Compound & Symmetry & Method & Calculated band gap [eV] \\
\hline
C4H9NS3 & P212121 & HSE06+D3 & 2.64 \\
AlTe$_{2}$ & P$\bar{1}$ & TASK & 1.09 \\
Sn$_{2}$CdMg$_{3}$O$_{6}$ & P4mm & HSE06 hybrid DFT & 0.95 \\
C$_{16}$H$_{11}$IO & P1 & PBE0-1/3 & 4.18 \\